First-principles data

We ran DFT (r2SCAN) on Na3B3O5(OH)2 (space group Pnma) and found that its √⟨u_a²⟩ of B at 298 K is 0.086 Å, its b-axis RMS displacement of B at 298 K is 0.106 Å, its u_rms of B along c at 298 K is 0.084 Å, its √⟨u_a²⟩ of O at 298 K is 0.094 Å, its b-axis RMS displacement of O at 298 K is 0.131 Å and its u_rms of O along c at 298 K is 0.092 Å.
When Ca2Mg2CuP3 (space group P63/mmc) is calculated with DFT (r2SCAN), the u_rms of P along c at 298 K is 0.088 Å and the u_rms of P perpendicular to c at 298 K is 0.079 Å.
When CaZr(AsO4)2 (space group I-4m2) is calculated with DFT (r2SCAN), the u_rms of O along c at 298 K is 0.076 Å and the u_rms of O perpendicular to c at 298 K is 0.097 Å.
We ran r2SCAN+rVV10 on CsTmCdTe3 (space group Cmcm) and found that its √⟨u_a²⟩ of Cd at 298 K is 0.127 Å, its b-axis RMS displacement of Cd at 298 K is 0.153 Å, its u_rms of Cd along c at 298 K is 0.115 Å, its √⟨u_a²⟩ of Te at 298 K is 0.114 Å, its b-axis RMS displacement of Te at 298 K is 0.124 Å and its u_rms of Te along c at 298 K is 0.112 Å.
When orthorhombic CZGeS is calculated with DFT (r2SCAN), the √⟨u_a²⟩ of Cu at 298 K is 0.119 Å, the b-axis RMS displacement of Cu at 298 K is 0.117 Å, the u_rms of Cu along c at 298 K is 0.111 Å, the √⟨u_a²⟩ of Zn at 298 K is 0.105 Å, the b-axis RMS displacement of Zn at 298 K is 0.105 Å and the u_rms of Zn along c at 298 K is 0.102 Å.
We ran DFT (r2SCAN) on Ca7IrN6 (space group Ibam) and found that its √⟨u_a²⟩ of Ca at 298 K is 0.082 Å, its b-axis RMS displacement of Ca at 298 K is 0.081 Å, its u_rms of Ca along c at 298 K is 0.091 Å, its √⟨u_a²⟩ of Ir at 298 K is 0.065 Å, its b-axis RMS displacement of Ir at 298 K is 0.056 Å and its u_rms of Ir along c at 298 K is 0.077 Å.
When ordered BaSe0.8S0.2 (space group Immm) is calculated with r2SCAN+rVV10, the √⟨u_a²⟩ of S at 298 K is 0.108 Å, the b-axis RMS displacement of S at 298 K is 0.116 Å and the u_rms of S along c at 298 K is 0.109 Å.
We ran DFT (r2SCAN) on Ba4LaRu3O12 (space group C2/m) and found that its √⟨u_a²⟩ of Ru at 298 K is 0.067 Å, its b-axis RMS displacement of Ru at 298 K is 0.072 Å, its u_rms of Ru along c at 298 K is 0.069 Å, its √⟨u_a²⟩ of O at 298 K is 0.108 Å, its b-axis RMS displacement of O at 298 K is 0.117 Å and its u_rms of O along c at 298 K is 0.108 Å.
When caesium hypophosphite (space group Pnma) is calculated with DFT (r2SCAN), the √⟨u_a²⟩ of P at 298 K is 0.243 Å, the b-axis RMS displacement of P at 298 K is 0.211 Å, the u_rms of P along c at 298 K is 0.220 Å, the √⟨u_a²⟩ of O at 298 K is 0.281 Å, the b-axis RMS displacement of O at 298 K is 0.192 Å and the u_rms of O along c at 298 K is 0.270 Å.
We ran DFT (r2SCAN) on GdFe4B (space group P6/mmm) and found that its u_rms of Gd along c at 298 K is 0.072 Å, its u_rms of Gd perpendicular to c at 298 K is 0.069 Å, its u_rms of Fe along c at 298 K is 0.064 Å, its u_rms of Fe perpendicular to c at 298 K is 0.066 Å, its u_rms of B along c at 298 K is 0.069 Å and its u_rms of B perpendicular to c at 298 K is 0.078 Å.
When Sc2RuSi2 (space group C2/m) is calculated with DFT (r2SCAN), the √⟨u_a²⟩ of Sc at 298 K is 0.078 Å, the b-axis RMS displacement of Sc at 298 K is 0.079 Å, the u_rms of Sc along c at 298 K is 0.074 Å, the √⟨u_a²⟩ of Ru at 298 K is 0.066 Å, the b-axis RMS displacement of Ru at 298 K is 0.059 Å and the u_rms of Ru along c at 298 K is 0.064 Å.
We ran r2SCAN+U on Ni2NbBO6 (space group Pnma) and found that its √⟨u_a²⟩ of B at 298 K is 0.065 Å, its b-axis RMS displacement of B at 298 K is 0.068 Å, its u_rms of B along c at 298 K is 0.058 Å, its √⟨u_a²⟩ of O at 298 K is 0.069 Å, its b-axis RMS displacement of O at 298 K is 0.070 Å and its u_rms of O along c at 298 K is 0.069 Å.
We ran r2SCAN+rVV10 on LiGaI3 (space group P21/m) and found that its √⟨u_a²⟩ of I at 298 K is 0.149 Å, its b-axis RMS displacement of I at 298 K is 0.159 Å and its u_rms of I along c at 298 K is 0.166 Å.
When ilmenite potassium metaantimonate is calculated with DFT (r2SCAN), the u_rms of K along c at 298 K is 0.104 Å, the u_rms of K perpendicular to c at 298 K is 0.117 Å, the u_rms of Sb along c at 298 K is 0.082 Å, the u_rms of Sb perpendicular to c at 298 K is 0.067 Å, the u_rms of O along c at 298 K is 0.095 Å and the u_rms of O perpendicular to c at 298 K is 0.093 Å.
We ran DFT (r2SCAN) on Ca4SiP4 (space group P42/nmc) and found that its u_rms of Ca along c at 298 K is 0.103 Å, its u_rms of Ca perpendicular to c at 298 K is 0.095 Å, its u_rms of Si along c at 298 K is 0.078 Å, its u_rms of Si perpendicular to c at 298 K is 0.081 Å, its u_rms of P along c at 298 K is 0.096 Å and its u_rms of P perpendicular to c at 298 K is 0.087 Å.
We ran r2SCAN+U on Na4Mn2O5 (space group Fddd) and found that its √⟨u_a²⟩ of O at 298 K is 0.077 Å, its b-axis RMS displacement of O at 298 K is 0.092 Å and its u_rms of O along c at 298 K is 0.072 Å.
We ran r2SCAN+rVV10 on Cs3RbK2Bi2 (space group P3m1) and found that its u_rms of Bi along c at 298 K is 0.171 Å and its u_rms of Bi perpendicular to c at 298 K is 0.159 Å.
When 2H-silver gallate is calculated with DFT (r2SCAN), the u_rms of Ag along c at 298 K is 0.068 Å, the u_rms of Ag perpendicular to c at 298 K is 0.096 Å, the u_rms of Ga along c at 298 K is 0.075 Å, the u_rms of Ga perpendicular to c at 298 K is 0.062 Å, the u_rms of O along c at 298 K is 0.071 Å and the u_rms of O perpendicular to c at 298 K is 0.073 Å.
When scandium orthotantalate (space group P21/c) is calculated with DFT (r2SCAN), the √⟨u_a²⟩ of Sc at 298 K is 0.070 Å, the b-axis RMS displacement of Sc at 298 K is 0.075 Å, the u_rms of Sc along c at 298 K is 0.069 Å, the √⟨u_a²⟩ of Ta at 298 K is 0.059 Å, the b-axis RMS displacement of Ta at 298 K is 0.064 Å and the u_rms of Ta along c at 298 K is 0.064 Å.
When ScAuSi (space group P-6m2) is calculated with DFT (r2SCAN), the u_rms of Sc along c at 298 K is 0.075 Å, the u_rms of Sc perpendicular to c at 298 K is 0.081 Å, the u_rms of Au along c at 298 K is 0.079 Å, the u_rms of Au perpendicular to c at 298 K is 0.071 Å, the u_rms of Si along c at 298 K is 0.101 Å and the u_rms of Si perpendicular to c at 298 K is 0.069 Å.
When Ba5CaTe6 (space group C2/m) is calculated with r2SCAN+rVV10, the √⟨u_a²⟩ of Ba at 298 K is 0.115 Å, the b-axis RMS displacement of Ba at 298 K is 0.114 Å, the u_rms of Ba along c at 298 K is 0.115 Å, the √⟨u_a²⟩ of Ca at 298 K is 0.127 Å, the b-axis RMS displacement of Ca at 298 K is 0.126 Å and the u_rms of Ca along c at 298 K is 0.128 Å.
We ran r2SCAN+rVV10 on LiAl2(OH)6Cl layered double hydroxide and found that its u_rms of H along c at 298 K is 0.136 Å, its u_rms of H perpendicular to c at 298 K is 0.180 Å, its u_rms of Cl along c at 298 K is 0.114 Å and its u_rms of Cl perpendicular to c at 298 K is 0.173 Å.
When MnSc2Se4 (space group C2/m) is calculated with DFT (r2SCAN), the √⟨u_a²⟩ of Se at 298 K is 0.090 Å, the b-axis RMS displacement of Se at 298 K is 0.087 Å and the u_rms of Se along c at 298 K is 0.087 Å.
When Sr3Al3N5 (space group P-1) is calculated with DFT (r2SCAN), the √⟨u_a²⟩ of Sr at 298 K is 0.090 Å, the b-axis RMS displacement of Sr at 298 K is 0.088 Å, the u_rms of Sr along c at 298 K is 0.078 Å, the √⟨u_a²⟩ of Al at 298 K is 0.065 Å, the b-axis RMS displacement of Al at 298 K is 0.067 Å and the u_rms of Al along c at 298 K is 0.064 Å.
When Ag3SbS4 (space group Pmn21) is calculated with DFT (r2SCAN), the √⟨u_a²⟩ of S at 298 K is 0.154 Å, the b-axis RMS displacement of S at 298 K is 0.156 Å and the u_rms of S along c at 298 K is 0.149 Å.
We ran r2SCAN+U on ε-FeO(OH) (space group Pmn21) and found that its √⟨u_a²⟩ of Fe at 298 K is 0.061 Å, its b-axis RMS displacement of Fe at 298 K is 0.067 Å, its u_rms of Fe along c at 298 K is 0.063 Å, its √⟨u_a²⟩ of O at 298 K is 0.072 Å, its b-axis RMS displacement of O at 298 K is 0.071 Å and its u_rms of O along c at 298 K is 0.071 Å.
We ran r2SCAN+U on RbAg2FeV2O8 (space group P-3) and found that its u_rms of Rb along c at 298 K is 0.102 Å, its u_rms of Rb perpendicular to c at 298 K is 0.128 Å, its u_rms of Ag along c at 298 K is 0.135 Å, its u_rms of Ag perpendicular to c at 298 K is 0.110 Å, its u_rms of Fe along c at 298 K is 0.088 Å and its u_rms of Fe perpendicular to c at 298 K is 0.075 Å.
We ran r2SCAN+rVV10 on monoclinic As2Se3 (space group P21/c) and found that its √⟨u_a²⟩ of As at 298 K is 0.135 Å, its b-axis RMS displacement of As at 298 K is 0.141 Å, its u_rms of As along c at 298 K is 0.108 Å, its √⟨u_a²⟩ of Se at 298 K is 0.149 Å, its b-axis RMS displacement of Se at 298 K is 0.138 Å and its u_rms of Se along c at 298 K is 0.120 Å.
We ran r2SCAN+rVV10 on BiZnO2F (space group P4mm) and found that its u_rms of Bi along c at 298 K is 0.092 Å, its u_rms of Bi perpendicular to c at 298 K is 0.084 Å, its u_rms of Zn along c at 298 K is 0.093 Å, its u_rms of Zn perpendicular to c at 298 K is 0.087 Å, its u_rms of O along c at 298 K is 0.115 Å and its u_rms of O perpendicular to c at 298 K is 0.085 Å.
We ran r2SCAN+rVV10 on SrIn2P2 (space group P63/mmc) and found that its u_rms of Sr along c at 298 K is 0.101 Å, its u_rms of Sr perpendicular to c at 298 K is 0.090 Å, its u_rms of In along c at 298 K is 0.090 Å, its u_rms of In perpendicular to c at 298 K is 0.097 Å, its u_rms of P along c at 298 K is 0.095 Å and its u_rms of P perpendicular to c at 298 K is 0.084 Å.
When Li2TaNbO6 (space group R3) is calculated with DFT (r2SCAN), the u_rms of Li along c at 298 K is 0.134 Å, the u_rms of Li perpendicular to c at 298 K is 0.113 Å, the u_rms of Ta along c at 298 K is 0.056 Å, the u_rms of Ta perpendicular to c at 298 K is 0.060 Å, the u_rms of Nb along c at 298 K is 0.058 Å and the u_rms of Nb perpendicular to c at 298 K is 0.061 Å.
We ran r2SCAN+rVV10 on Sr5CaSe6 (space group C2/m) and found that its √⟨u_a²⟩ of Sr at 298 K is 0.096 Å, its b-axis RMS displacement of Sr at 298 K is 0.096 Å, its u_rms of Sr along c at 298 K is 0.096 Å, its √⟨u_a²⟩ of Ca at 298 K is 0.103 Å, its b-axis RMS displacement of Ca at 298 K is 0.102 Å and its u_rms of Ca along c at 298 K is 0.103 Å.